## gaseous P(NMe2)
PBE0-D3(BJ) results
interatomic distance between the central phosphorus atom and the nitrogen atom of the ligand: 1.648 Å
intrinsic atomic orbital (IAO) charge of the central P atom: 0.07 e
QTAIM charge on the central P: 0.60 e